Computed values

Task: estimate the optB88-vdW//rev-vdW-DF2 result for cyclo[C(CH<sub>3</sub>)CCCHCH(O)](ads) + O(ads) → cyclo[C(CH<sub>2</sub>)CCCHCH(O)](ads) + OH(ads) on Ir(100) (remark: the same calculation in rev-vdW-DF2 missed its lab check).
Answer: activation barrier with respect to the separately adsorbed reactants 1.05 eV